Simulation summary

We ran r2SCAN on YNiRu2C (P4/mmm) and found that its net magnetic moment is 0.20 μB/atom.

We ran HSE06 on monoclinic K2CoPt2S4 (C2/m) and found that its theoretical band gap is 1.93 eV.

When trigonal Na2Li2NiF6 (P-31m) is calculated with r2SCAN+U shifted to the HSE06 gap, the onset of direct absorption at 1 per μm is 6.70 eV, the theoretical onset above band gap is 0.10 eV, the onset of direct absorption at 10 per μm is 8.15 eV, the direct absorption at 589 nm is 0.00 per μm and the efficiency of an ideal solar cell 0.5 μm thick by direct absorption is 0.0 %.

We ran r2SCAN on rhombohedral Y2PtZn16 (R3m) and found that its plasma frequency is 3.48 eV, its rms Fermi velocity is 4.62 ×10⁵ m/s, its resistivity times mean free path is 20.8 ×10⁻¹⁶ Ω m², its lowest plasma frequency is 3.30 eV, its highest plasma frequency is 3.82 eV and its resistivity times mean free path along best axis is 17.7 ×10⁻¹⁶ Ω m².

When Ca2Sn2Bi3 (C2/m) is calculated with r2SCAN+rVV10, the electrons per atom (filled shells, Bi 6p) is 3.7 and the band centre from the Fermi level (filled shells, Bi 6p) is -2.30 eV.

When rhombohedral Y5S4 (R-3m) is calculated with r2SCAN, the permittivity at 633 nm (ε1) is -7.5 and the permittivity at 633 nm (ε2) is 4.9.

When monoclinic C12H8Cl2CuN4 (P2_1/c) is calculated with r2SCAN+rVV10, the electron density of states mass is 20 m_e, the effective density of conduction states at 300 K is 2.2e+21 per cm³, the distance to the next conduction band of its spin is 0.00 eV, the hole mass is 8.6 m_e, the hole density of states mass is 7.6 m_e and the effective density of valence states at 300 K is 5.2e+20 per cm³.

When tetragonal HfAu4Zn5 (P4/mmm) is calculated with r2SCAN, the resistivity times mean free path along worst axis is 13.6 ×10⁻¹⁶ Ω m².